{"compound": "B1 scandium nitride(110) surface", "system": "9.6 Å film", "method": "DFT (PBEsol)", "E_vac − E_CBM [eV]": 3.03}
{"compound": "hexagonal close-packed aluminum", "system": "neutral interstitial H, 48-atom cell", "method": "r2SCAN meta-GGA", "remark": "doubtful", "mean density of states in a window of roughly ±0.4 eV centred on EF [states/eV per atom]": 0.403}